| formula | symmetry | method | remark | E<sub>f</sub> [eV per atom] |
|---|---|---|---|---|
| CsZnP | P6<sub>3</sub>/mmc | WC | doubtful: it includes the strain energy of another functional's geometry | -0.4 |
| SrMg<sub>2</sub>Au | Cmcm | BEEF-vdW | doubtful: it includes the strain energy of another functional's geometry | -0.5 |
| LiAuSe | Cmcm | PET-OMAD-S (machine-learned potential) | - | -0.6 |
| NdReGe | P4/nmm | r2SCAN | - | -0.4 |